Compound; Symmetry; Functional; Energy of mixing from CN and SiN in the Pnnm structure [meV/atom]
SiCN2; Pmn21; HSE06; 265.4
SiC₃N₄; Pm, monoclinic; HSE06; 244.0